Simulation summary

* gas-phase reaction SiH₃N(CH₃)₂ + N₂H₄ → SiH₃NHNH₂ + HN(CH₃)₂: PBE0-D3(BJ)//ωB97X-D3(BJ) reaction enthalpy ΔH_r (298 K) 1.9 kJ/mol
* the gas-phase reaction WF6 + SiH4 → WHF5 + SiH3F: ωB97M(2)//PBE0-D3(BJ) (remark: not checked against measurements) ΔrH(298 K) 48.4 kJ/mol
* the gas-phase reaction Al(N(CH3)2)F2 → Al(N(CH3)2)F + F: RPBE//PBE0-D3(BJ) (remark: not checked against measurements) heat of reaction, ΔH, at 298 K 618.5 kJ/mol
* gas-phase reaction Al(CH3)2Br → Al(CH3)Br + CH3: ωB97M(2)//PBE0-D3(BJ) (remark: not checked against measurements) heat of reaction, ΔH, at 298 K 349.4 kJ/mol
* gas-phase oxidative-addition pathway from Ir(CH₂CHCH₂)(CO)₂ + SiH₂Cl₂ to Ir(CH₂CHCH₂)(SiH₂Cl)Cl(CO)₂: PW6B95-D3(BJ)//ωB97X-D3(BJ) (remark: the same calculation in ωB97M-V missed its lab check on transition metals' reaction enthalpies) reaction enthalpy ΔH_r (298 K) -24.3 kJ/mol
* the gas-phase reaction BaEt2 → BaHEt + C2H4: ωB97M(2)//PBE0-D3(BJ) (remark: not checked against measurements) ΔrH(298 K) 98.1 kJ/mol
* gas-phase reaction Al(hfac)(CH3)2 → Al(hfac)(CH2) + CH4, hfac: hexafluoroacetylacetonate: r2SCAN+rVV10//PBE0-D3(BJ) (remark: not checked against measurements; a ground state's spin is unsure) heat of reaction, ΔH, at 298 K 218.3 kJ/mol
* gas-phase reaction HMe-amd → CH3NC(CH3)NH + CH3, HMe-amd: N,N'-dimethylacetamidine: RPBE//PBE0-D3(BJ) (remark: not checked against measurements) heat of reaction, ΔH, at 298 K 285.3 kJ/mol
* the gas-phase reaction ZrEt4 + H2S → ZrEt3(SH) + C2H6: PBE0-D3(BJ) (remark: not checked against measurements) ΔrH(298 K) -156.4 kJ/mol, ΔrS(298 K, 1 bar) -11 J/(mol K)
* gas-phase reaction Al(CH3CH(CH3)O)I2 → AlI2 + CH3CH(CH3)O: PBE0-D3(BJ) (remark: not checked against measurements) heat of reaction, ΔH, at 298 K 432.5 kJ/mol, entropy change of the reaction at 298 K and 1 bar 180 J/(mol K)
* gas-phase reaction Al(NHtBu)3 → Al(NH2)(NHtBu)2 + Me2C=CH2: CCSD(T)//PBE0-D3(BJ) (remark: not checked against measurements) ΔrH(298 K) 54.3 kJ/mol
* gas-phase reaction TiCl3(NHEt) → TiCl3(NH2) + C2H4: ωB97M-V//PBE0-D3(BJ) (remark: not checked against measurements) ΔrH(298 K) 81.7 kJ/mol, reaction free energy at 298 K and 1 bar 33 kJ/mol, reaction free energy at 500 K and 1 bar -3 kJ/mol, reaction free energy at 700 K and 1 bar -38 kJ/mol
* the gas-phase protolysis Ir(EtCp)(chd) + HI → Ir(chd)I + EtCpH, EtCpH: 1-ethylcyclopentadiene, chd: 1,3-cyclohexadiene: r2SCAN-D4//ωB97X-D3(BJ) (remark: the same calculation in ωB97M-V missed its lab check on transition metals' reaction enthalpies) reaction enthalpy ΔH_r (298 K) 67.6 kJ/mol
* the gas-phase reaction Ir(iPr-amd)(cod) + NH3 → Ir(NH2)(cod) + HiPr-amd, cod: 1,5-cyclooctadiene, iPr-amd: N,N'-diisopropylacetamidinato: PBE0-D3(BJ) (remark: not checked against measurements; a species has a lower, rearranged form) ΔrH(298 K) 153.0 kJ/mol, ΔrS(298 K, 1 bar) 71 J/(mol K)
* ScBr₃ + Zn(C₂H₅)₂ → Sc(C₂H₅)Br₂ + Zn(C₂H₅)Br (gas-phase ligand exchange): ωB97M-V//ωB97X-D3(BJ) (remark: not checked against measurements) reaction enthalpy ΔH_r (298 K) 14.6 kJ/mol, Gibbs free energy of reaction at 100 °C and 1 bar 10.5 kJ/mol, Gibbs free energy of reaction at 200 °C and 1 bar 9.2 kJ/mol, Gibbs free energy of reaction at 300 °C and 1 bar 7.9 kJ/mol, Gibbs free energy of reaction at 400 °C and 1 bar 6.6 kJ/mol
* the gas-phase reaction CH3N(CH3)CHO → HN(CH3)2 + CO: RPBE//PBE0-D3(BJ) (remark: not checked against measurements) heat of reaction, ΔH, at 298 K 75.8 kJ/mol
* the gas-phase reaction Mg(thd)2 + H2O → Mg(OH)(thd) + Hthd, thd: 2,2,6,6-tetramethyl-3,5-heptanedionato: r2SCAN-D4//PBE0-D3(BJ) (remark: not checked against measurements) ΔrH(298 K) 137.8 kJ/mol
* gas-phase reaction NbEt5 → NbHEt4 + C2H4: r2SCAN-D4//PBE0-D3(BJ) (remark: not checked against measurements) ΔrH(298 K) 107.2 kJ/mol
* MoF₆ + SiH₂Cl₂ → MoHF₅ + SiHCl₂F (gas-phase ligand exchange): ωB97M-V//ωB97X-D3(BJ) (remark: not checked against measurements) reaction enthalpy ΔH_r (298 K) -33.4 kJ/mol, Gibbs free energy of reaction at 100 °C and 1 bar -43.4 kJ/mol, Gibbs free energy of reaction at 200 °C and 1 bar -46.1 kJ/mol, Gibbs free energy of reaction at 300 °C and 1 bar -48.7 kJ/mol, Gibbs free energy of reaction at 400 °C and 1 bar -51.2 kJ/mol
* gas-phase oxidative-addition pathway from Ni(CO)₃ + CH₃OH to NiH(CH₃O)(CO)₃: PW6B95-D3(BJ)//ωB97X-D3(BJ) (remark: the same calculation in ωB97M-V missed its lab check on transition metals' reaction enthalpies; the path may end in a higher isomer of the product) reaction enthalpy ΔH_r (298 K) 132.2 kJ/mol
* the gas-phase ligand exchange NbI5 + Al(CH3)3 → Nb(CH3)I4 + Al(CH3)2I: PBE0-D3(BJ)//ωB97X-D3(BJ) (remark: not checked against measurements) reaction enthalpy ΔH_r (298 K) -32.1 kJ/mol
* gas-phase reaction MgCp2 + H2O → MgCp(OH) + CpH: CCSD(T)//PBE0-D3(BJ) (remark: not checked against measurements) ΔrH(298 K) 35.9 kJ/mol
* gas-phase reaction Al(Me-amd)I2 → Al(Me-amd)I + I, Me-amd: N,N'-dimethylacetamidinate: CCSD(T)//PBE0-D3(BJ) (remark: not checked against measurements) heat of reaction, ΔH, at 298 K 362.8 kJ/mol
* TaI₅ + AlCl₃ → TaClI₄ + AlCl₂I (gas-phase ligand exchange): PW6B95-D3(BJ)//ωB97X-D3(BJ) (remark: not checked against measurements) reaction enthalpy ΔH_r (298 K) -0.4 kJ/mol
* the gas-phase abstraction Zn(C2H5)2 + H → Zn(CH3CH)(C2H5) + H2: PBE0-D3(BJ)//ωB97X-D3(BJ) reaction enthalpy ΔH_r (298 K) -31.8 kJ/mol
* gas-phase reaction AlH(CH3)F → Al(CH3)F + H: RPBE//PBE0-D3(BJ) (remark: not checked against measurements) heat of reaction, ΔH, at 298 K 322.5 kJ/mol
* the gas-phase reaction Ir(hfac)(CO)2 → Ir(CO)2 + hfac, hfac: hexafluoroacetylacetonate: RPBE//PBE0-D3(BJ) (remark: not checked against measurements; spin-orbit coupling is treated only roughly) heat of reaction, ΔH, at 298 K 393.2 kJ/mol
* gas-phase reaction SiHMe(OEt)2 + H2O → SiMe(OH)(OEt)2 + H2: ωB97M(2)//PBE0-D3(BJ) ΔrH(298 K) -107.3 kJ/mol
* gas-phase reaction Ru(thd)2(CO)2 + H2 → RuH(thd)(CO)2 + Hthd, thd: 2,2,6,6-tetramethyl-3,5-heptanedionato: r2SCAN-D4//PBE0-D3(BJ) (remark: not checked against measurements) ΔrH(298 K) 72.4 kJ/mol
* WCl₅ + HN(CH₃)₂ → W(N(CH₃)₂)Cl₄ + HCl (protonolysis, gas phase): PW6B95-D3(BJ)//ωB97X-D3(BJ) (remark: the same calculation in ωB97M-V missed its lab check on transition metals' reaction enthalpies; strong spin-orbit coupling is left out) reaction enthalpy ΔH_r (298 K) -26.7 kJ/mol
* the gas-phase reaction (CH3)2NNH2 → N(CH3)2 + NH2: ωB97M(2)//PBE0-D3(BJ) (remark: not checked against measurements) heat of reaction, ΔH, at 298 K 265.2 kJ/mol
* the gas-phase reaction Mo(MeCp)(CO)2(NO) + SiH(NH2)3 → MoH(CO)2(NO) + Si(NH2)3(cyclo[C(CH3)CHCHCHCH]), second reactant: a molecular model of a hydride on nitride; surface modeled: silicon nitride: PW6B95-D3(BJ)//ωB97X-D3(BJ) (remark: not checked against measurements) reaction enthalpy ΔH_r (298 K) 315.6 kJ/mol